First-principles data

- LiTlO in C2/m: r²SCAN+D3(BJ) E_f -1.3 eV/atom
- Fe₂CdSi in P4/mmm: MACE-MPA-0 (machine-learned potential) E_f 0.0 eV/atom
- ordered In₀.₅Ga₀.₅S in P3m1: DFT (LDA) E_f -0.7 eV/atom
- Zr3HfCN3 in P4/mmm: MS-PBEl E_f -1.5 eV/atom